Calculated properties

| Compound | Case | Theory | Remark | Migration energy of the Zn interstitial or interstitialcy along [2-1-10] [eV] | Migration energy of the Zn interstitial or interstitialcy along [01-10] [eV] |
|---|---|---|---|---|---|
| Zn diffusion along the coincidence interface of Ru(0001) with O-terminated α-quartz SiO2(0001) | 13:4 coincidence cell, rotation angle 13.9°, SiO2 strained by -0.9% and -0.9% | DFT-PBEsol | the same calculation in r2SCAN missed its lab check; an idealized interface; metastable, as the host can rebuild around the defect | 1.10 | 1.10 |